DFT results

Calculations on GaAlCrF6 in C2, monoclinic with r2SCAN+U yield a frequency of the highest phonon mode of 653 cm^-1 and a frequency of the uppermost LO branch as q → 0 of 653 cm^-1.

With r2SCAN+rVV10, we obtain for ordered InTe0.5Se0.5 in P-6m2, hexagonal a frequency of the highest phonon mode of 215 cm^-1, a ⟨ω_ph⟩ of 118 cm^-1, a Debye characteristic temperature from the first moment of the phonon spectrum of 226 K, a largest phonon band gap of 16 cm^-1, an E_ZPE of 21.9 meV atom⁻¹ and a heat capacity per unit mass at constant volume and 298 K of 0.221 J/g·K.

Calculations on α-GdB3O6 with r2SCAN meta-GGA yield a frequency of the highest phonon mode of 1563 cm^-1, a frequency of the uppermost LO branch as q → 0 of 1563 cm^-1, a ⟨ω_ph⟩ of 604 cm^-1, a Debye characteristic temperature from the first moment of the phonon spectrum of 1159 K, a largest phonon band gap of 29 cm^-1 and an E_ZPE of 112.4 meV atom⁻¹.

With r2SCAN meta-GGA, we obtain for SrHfWO6 in P-31c, trigonal a frequency of the highest phonon mode of 796 cm^-1, a ⟨ω_ph⟩ of 354 cm^-1, a Debye characteristic temperature from the first moment of the phonon spectrum of 678 K, a largest phonon band gap of 65 cm^-1, an E_ZPE of 65.7 meV atom⁻¹ and a heat capacity per unit mass at constant volume and 298 K of 0.313 J/g·K.

With r2SCAN meta-GGA, we obtain for AgCuF6 in R-3 a frequency of the highest phonon mode of 569 cm^-1, a frequency of the uppermost LO branch as q → 0 of 569 cm^-1, a ⟨ω_ph⟩ of 281 cm^-1, a Debye characteristic temperature from the first moment of the phonon spectrum of 538 K, a largest phonon band gap of 52 cm^-1 and an E_ZPE of 52.2 meV atom⁻¹.

Calculations on KAl(BH4)4 in Fddd, orthorhombic with r2SCAN meta-GGA yield a frequency of the highest phonon mode of 2586 cm^-1, a ⟨ω_ph⟩ of 1099 cm^-1, a Debye characteristic temperature from the first moment of the phonon spectrum of 2109 K, a largest phonon band gap of 762 cm^-1, an E_ZPE of 204.4 meV atom⁻¹ and a heat capacity per unit mass at constant volume and 298 K of 1.73 J/g·K.

With r2SCAN+rVV10, we obtain for Ca5MgTe6 in C2/m, monoclinic a frequency of the highest phonon mode of 235 cm^-1, a frequency of the uppermost LO branch as q → 0 of 235 cm^-1, a ⟨ω_ph⟩ of 126 cm^-1, a Debye characteristic temperature from the first moment of the phonon spectrum of 242 K, a largest phonon band gap of 12 cm^-1 and an E_ZPE of 23.4 meV atom⁻¹.

With r2SCAN meta-GGA, we obtain for TlLu(CO3)2 in C2/c a frequency of the highest phonon mode of 1581 cm^-1, a frequency of the uppermost LO branch as q → 0 of 1581 cm^-1, a ⟨ω_ph⟩ of 513 cm^-1, a Debye characteristic temperature from the first moment of the phonon spectrum of 983 K, a largest phonon band gap of 297 cm^-1 and an E_ZPE of 95.3 meV atom⁻¹.

Calculations on Bi5Ga3Cl12 in R-3c with r2SCAN+rVV10 yield a frequency of the highest phonon mode of 392 cm^-1, a frequency of the uppermost LO branch as q → 0 of 392 cm^-1, a ⟨ω_ph⟩ of 143 cm^-1, a Debye characteristic temperature from the first moment of the phonon spectrum of 275 K, a largest phonon band gap of 168 cm^-1 and an E_ZPE of 26.7 meV atom⁻¹.

With r2SCAN meta-GGA, we obtain for AgNbS3 in Cmcm, orthorhombic (remark: may be too low, without LO-TO splitting) a frequency of the highest phonon mode of 382 cm^-1.

Calculations on Cs2ThCl6 in P-3m1, trigonal with r2SCAN+rVV10 yield a frequency of the highest phonon mode of 306 cm^-1, a ⟨ω_ph⟩ of 117 cm^-1, a Debye characteristic temperature from the first moment of the phonon spectrum of 225 K, a largest phonon band gap of 110 cm^-1, an E_ZPE of 21.8 meV atom⁻¹ and a heat capacity per unit mass at constant volume and 298 K of 0.304 J/g·K.

With r2SCAN+rVV10, we obtain for InGa2Sb3 in Cc, monoclinic a frequency of the highest phonon mode of 226 cm^-1, a frequency of the uppermost LO branch as q → 0 of 226 cm^-1, a ⟨ω_ph⟩ of 137 cm^-1, a Debye characteristic temperature from the first moment of the phonon spectrum of 263 K, a largest phonon band gap of 7 cm^-1 and an E_ZPE of 25.5 meV atom⁻¹.

Calculations on MnGeON in P4/nmm, tetragonal with r2SCAN+rVV10 (remark: has imaginary modes; may be too low, without LO-TO splitting) yield a frequency of the highest phonon mode of 645 cm^-1.

With r2SCAN meta-GGA, we obtain for YMnSi in P4/nmm a frequency of the highest phonon mode of 319 cm^-1, a ⟨ω_ph⟩ of 200 cm^-1, a Debye characteristic temperature from the first moment of the phonon spectrum of 383 K, a largest phonon band gap of 47 cm^-1, an E_ZPE of 37.1 meV atom⁻¹ and a heat capacity per unit mass at constant volume and 298 K of 0.400 J/g·K.

With r2SCAN+U+rVV10, we obtain for CsTi2Cl7 in P2/c, monoclinic a frequency of the highest phonon mode of 421 cm^-1, a frequency of the uppermost LO branch as q → 0 of 420 cm^-1, a ⟨ω_ph⟩ of 175 cm^-1, a Debye characteristic temperature from the first moment of the phonon spectrum of 337 K, a largest phonon band gap of 22 cm^-1 and an E_ZPE of 32.6 meV atom⁻¹.

With r2SCAN+rVV10, we obtain for LiBa2AlS4 in P21/m, monoclinic a frequency of the highest phonon mode of 506 cm^-1, a frequency of the uppermost LO branch as q → 0 of 506 cm^-1, a ⟨ω_ph⟩ of 211 cm^-1, a Debye characteristic temperature from the first moment of the phonon spectrum of 405 K, a largest phonon band gap of 11 cm^-1 and an E_ZPE of 39.2 meV atom⁻¹.

With r2SCAN meta-GGA, we obtain for ZnSnF6 in R-3, rhombohedral a frequency of the highest phonon mode of 644 cm^-1, a frequency of the uppermost LO branch as q → 0 of 637 cm^-1, a ⟨ω_ph⟩ of 280 cm^-1, a Debye characteristic temperature from the first moment of the phonon spectrum of 537 K, a largest phonon band gap of 104 cm^-1 and an E_ZPE of 52.1 meV atom⁻¹.

With r2SCAN+U, we obtain for BaNi3V2O8(OH)2 in R-3m, rhombohedral a frequency of the highest phonon mode of 3334 cm^-1, a frequency of the uppermost LO branch as q → 0 of 3334 cm^-1, a ⟨ω_ph⟩ of 517 cm^-1, a Debye characteristic temperature from the first moment of the phonon spectrum of 991 K, a largest phonon band gap of 2248 cm^-1 and an E_ZPE of 96.1 meV atom⁻¹.

Calculations on DyIrSi in Pnma, orthorhombic with r2SCAN meta-GGA yield a frequency of the highest phonon mode of 370 cm^-1, a ⟨ω_ph⟩ of 177 cm^-1, a Debye characteristic temperature from the first moment of the phonon spectrum of 340 K, a largest phonon band gap of 103 cm^-1, an E_ZPE of 33.0 meV atom⁻¹ and a heat capacity per unit mass at constant volume and 298 K of 0.181 J/g·K.

With r2SCAN+U, we obtain for NiSnO3 in R-3, rhombohedral a frequency of the highest phonon mode of 662 cm^-1, a frequency of the uppermost LO branch as q → 0 of 645 cm^-1, a ⟨ω_ph⟩ of 361 cm^-1, a Debye characteristic temperature from the first moment of the phonon spectrum of 693 K, a largest phonon band gap of 16 cm^-1 and an E_ZPE of 67.2 meV atom⁻¹.

With r2SCAN meta-GGA, we obtain for Rb2Zr3OF12 in R-3m a frequency of the highest phonon mode of 683 cm^-1, a frequency of the uppermost LO branch as q → 0 of 679 cm^-1, a ⟨ω_ph⟩ of 279 cm^-1, a Debye characteristic temperature from the first moment of the phonon spectrum of 535 K, a largest phonon band gap of 48 cm^-1 and an E_ZPE of 51.9 meV atom⁻¹.

With r2SCAN+U, we obtain for HfVO4 in P2/c a frequency of the highest phonon mode of 861 cm^-1, a frequency of the uppermost LO branch as q → 0 of 812 cm^-1, a ⟨ω_ph⟩ of 395 cm^-1, a Debye characteristic temperature from the first moment of the phonon spectrum of 758 K, a largest phonon band gap of 0 cm^-1 and an E_ZPE of 73.5 meV atom⁻¹.

Calculations on Ca3Si2As4 in C2/c, monoclinic with r2SCAN meta-GGA yield a frequency of the highest phonon mode of 494 cm^-1, a ⟨ω_ph⟩ of 194 cm^-1, a Debye characteristic temperature from the first moment of the phonon spectrum of 372 K, a largest phonon band gap of 69 cm^-1, an E_ZPE of 36.1 meV atom⁻¹ and a heat capacity per unit mass at constant volume and 298 K of 0.432 J/g·K.

With r2SCAN meta-GGA, we obtain for ordered Hf0.5Zr0.5O2 in P-4m2, tetragonal a frequency of the highest phonon mode of 735 cm^-1, a frequency of the uppermost LO branch as q → 0 of 735 cm^-1, a ⟨ω_ph⟩ of 363 cm^-1, a Debye characteristic temperature from the first moment of the phonon spectrum of 696 K, a largest phonon band gap of 0 cm^-1 and an E_ZPE of 67.4 meV atom⁻¹.